- SrCuAgGeS₃Se [#1]: MS0 theoretical bandgap energy 0.94 eV
- BaLaPd₂P₂ [#164]: DFT (r2SCAN) electronic density of states near the Fermi level (within about 0.2 eV) 0.247 states/eV per atom
- NaLu₂NbO₆ [#146]: HSE03+SOC (remark: without LO-TO splitting) ω_max(Γ) 716 1/cm
- FeF4 [Cmmm], +1.5% uniaxial strain along [100]: r2SCAN+rVV10 (remark: not the ground state) magnetization M 0.00 μ_B/atom
- CaPdRhP2 [I-4m2]: DFT (PBEsol) volume per atom 15.7 Å3/atom
- Ga2SiTe [I-42d], -1% uniaxial strain along [001]: mTASK theoretical bandgap energy 1.69 eV
- Ti₂HgCl₄ [#12], at 1 GPa: rVV10 lowest zone-center optical phonon frequency (negative if imaginary) 13.89 1/cm
- GeSi₂ [#74], (001) biaxial strain, ε = -2%: PET-OMAD-S (machine-learned potential) energy relative to the unstrained structure 7.090 meV atom⁻¹, average in-plane stress (tensile positive) -2.805 GPa
- MnPd₂In [#225], +1.5% (001) biaxial strain, out-of-plane dimension fixed: hybrid DFT (HSE06) electronic density of states near the Fermi level (within about 0.2 eV) 0.343 states/eV per atom, spin polarization near EF -12.22 %, highest spin moment of any atom 4.564 μB, energy relative to the unstrained structure 5.397 meV atom⁻¹, average in-plane stress (tensile positive) 3.490 GPa; vs experimental value: unstrained MnPd2In (cubic, Fm-3m): ordered moment 4.3 μB (for Mn, 4.2 K)
- MgIrGa [#107], (001) biaxial strain, ε = -1%: hybrid DFT (HSE06) lowest zone-center optical phonon frequency (negative if imaginary) 178.3 1/cm
- TlGaF₆ [#148]: DFT (r2SCAN) (remark: without LO-TO splitting) ω_max(Γ) 595 1/cm
- PbHg₄Se₅ [#44]: DFT (PBEsol) (remark: doubtful) average ε∞ 12.22, n∞ (orientational average) 3.495
- KTlH₂F₄ [#97]: DFT (PBEsol) Debye characteristic temperature from elastic data 211.5 K
- Ca₂Rh₃Pd [#166]: DFT (PBEsol) heat of formation -0.44 eV atom⁻¹
- HfPt₆Ga [#123]: rev-vdW-DF2 electronic density of states near the Fermi level (within about 0.2 eV) 0.538 states/eV per atom
- Nb₂WAu₂ [#139]: optB88-vdW electronic density of states near the Fermi level (within about 0.2 eV) 0.563 states/eV per atom